DFT results

crystal	symmetry	case	theory	defect formation energy [eV]
scandium zirconium bismuth arsenide (Sc2Zr2BiAs)	No. 107	neutral antisite Zr on the Bi sublattice, 30-atom supercell, elemental reference states	PET-MAD-S 1.6 (machine-learned potential)	3.2